{"compound": "Pb4Te2SSe", "space_group": "Pmmm", "method": "DFT-PBEsol", "remark": "doubtful: the cell and its end members may not have kept one structure", "ΔE_mix vs. Pmmm Pb4S3Se and Pmmm Pb4Te3Se [meV atom⁻¹]": 48.89}